Computed values

Experiment gives GaN (phase not stated) a thermal conductivity of 2.1 W/(cm K) (298 K, high-quality single crystal). We ran Boltzmann equation in r2SCAN on 4H-gallium nitride (#186) and found that its fraction of the phonon thermal conductivity carried by interband tunneling at 300 K (r2SCAN BTE) is 0.09 %, its ratio of maximum to minimum directional lattice thermal conductivity at 300 K from the Boltzmann transport equation with the r2SCAN functional is 1.16, its lowest directional κ_L at 300 K (r2SCAN, phonon BTE) is 158.23 W m-1 K-1, its r2SCAN Boltzmann-equation mean phonon linewidth relative to frequency at 300 K is 0.16 % and its orientationally averaged κ_lat at 300 K from r2SCAN is 175.1 W m-1 K-1.